Within PET-MAD-S 1.6 (machine-learned potential), a neutral P vacancy in Ti6BP2 (P-62m) (27-atom cell, from the pure elements) is found to have a formation energy E_f of 4.90 eV.
A neutral Zn-on-Ga antisite (ZnGa) (10-fold site) in Zn7Ga3 (#2) (gallium-rich, 30 atoms/cell) was studied in N12 (remark: doubtful: it includes the strain energy of another functional's geometry), where its formation energy E_f equals 0.11 eV.
Within DFT-LDA, a neutral Mn interstitial (Mn_i) in Mn4FeGe3 (#162) (32-atom cell, μ_i = μ_i(pure element)) (remark: doubtful: it includes the strain energy of another functional's geometry) is found to have a formation energy E_f of 0.66 eV.
A neutral N interstitial (N_i) in MgCo (#227) (magnesium-rich, 24 atoms/cell) was studied in r²SCAN, where its formation energy E_f equals -0.86 eV.
Within GGA-PBEsol, a neutral Hf vacancy in a sheet of HfPtSe2Te2 (36-atom cell, from the pure elements) is found to have a formation energy E_f of 4.59 eV.
Within r²SCAN, a neutral In interstitial (In_i) in InGa6P7 (#1) (28-atom cell, μ_i = μ_i(pure element)) (remark: doubtful) is found to have a formation energy E_f of 4.70 eV.
A neutral Fe-site vacancy (VFe) (site 3 of 3) in Fe2Ge3 (#116) (germanium-rich, 40 atoms/cell) was studied in r2SCAN+rVV10 (remark: doubtful: it includes the strain energy of another functional's geometry), where its formation energy E_f equals 1.64 eV.
A neutral Pt vacancy in Pt2Al3 (P-3m1) (45-atom cell, Pt-rich) was studied in vdW-DF2, where its formation energy E_f equals 2.77 eV.
Within optB88-vdW, a neutral Zn-site vacancy (VZn) (site 5 of 6) in ScNi2Zn10 (#2) (26-atom cell, μ_i = μ_i(pure element)) (remark: doubtful: it includes the strain energy of another functional's geometry) is found to have a formation energy E_f of 1.44 eV.
A neutral Ir-site vacancy (VIr) (site 1 of 3) in La2Ir5B4 (#69) (33-atom cell, μ_i = μ_i(pure element)) was studied in vdW-DF3-opt2 (remark: doubtful: it includes the strain energy of another functional's geometry), where its formation energy E_f equals 3.59 eV.
Within GGA-PBEsol, a neutral Pt-on-As antisite (PtAs) in Pt5TlAs (#123) (28-atom cell, μ_i = μ_i(pure element)) is found to have a formation energy E_f of 2.41 eV.
Within r²SCAN, a neutral Rh-site vacancy (VRh) in RhPd2In4 (#139) (28-atom cell, μ_i = μ_i(pure element)) is found to have a formation energy E_f of 0.89 eV.
Within GGA-PBEsol, a neutral Al vacancy (next to 3 N and 1 P) in In2Al2N3P (Pm) (32-atom cell, from the pure elements) is found to have a formation energy E_f of 2.95 eV.
Within mBEEF, a neutral Mo-site vacancy (VMo) in Ta3Mo (#129) (tantalum-rich, 32 atoms/cell) (remark: doubtful: it includes the strain energy of another functional's geometry) is found to have a formation energy E_f of 2.83 eV.
Within r²SCAN, a neutral Ru-site vacancy (VRu) (site 1 of 4) in Ta2WRu9 (#123) (48-atom cell, μ_i = μ_i(pure element)) is found to have a formation energy E_f of 2.49 eV.
Within HSE, a neutral Cd-site vacancy (VCd) (site 5 of 8) in Cd8S3Se5 (#156) (48-atom cell, μ_i = μ_i(pure element)) (remark: doubtful: it includes the strain energy of another functional's geometry) is found to have a formation energy E_f of 4.51 eV.
Within r²SCAN, a neutral W-site vacancy (VW) (site 1 of 5) in W5Mo3 (#25) (tungsten-rich, 32 atoms/cell) is found to have a formation energy E_f of 3.59 eV.
A neutral Ga-site vacancy (VGa) (next to 2 As, 1 P and 1 Sb) in Ga4P2AsSb (#6) (32-atom cell, μ_i = μ_i(pure element)) was studied in BEEF-vdW (remark: doubtful), where its formation energy E_f equals 2.05 eV.
A neutral Zn vacancy (next to 4 Al, 4 Ta and 4 Zn) in Ta2Zn3Al3 (Pmmm) (32-atom cell, from the pure elements) was studied in GGA-PBEsol, where its formation energy E_f equals 1.34 eV.
A neutral Cu-site vacancy (VCu) in CuInCl4 (#82) (30-atom cell, μ_i = μ_i(pure element)) was studied in r²SCAN, where its formation energy E_f equals 0.47 eV.
A neutral Cu-on-Sn antisite (CuSn) (site 2 of 2) in Au4CuSn3 (#187) (32-atom cell, μ_i = μ_i(pure element)) was studied in r²SCAN (remark: doubtful), where its formation energy E_f equals 0.78 eV.
Within DFT-LDA, a neutral Se vacancy (site 2 of 2) in Sc6SiAs2Se3 (C2/m) (36-atom cell, from the pure elements) (remark: doubtful: it includes the strain energy of another functional's geometry) is found to have a formation energy E_f of 4.40 eV.
A neutral Cu-on-Ga antisite (4-fold site) in La2Cu4Ga3Sn (P-4m2) (30-atom cell, from the pure elements) was studied in HSE (remark: doubtful: it includes the strain energy of another functional's geometry), where its formation energy E_f equals 0.64 eV.
Within GGA-PBEsol, a neutral Mo-on-Al antisite (MoAl) in Sr3Al2MoO9 (#164) (45-atom cell, μ_i = μ_i(pure element)) is found to have a formation energy E_f of 2.89 eV.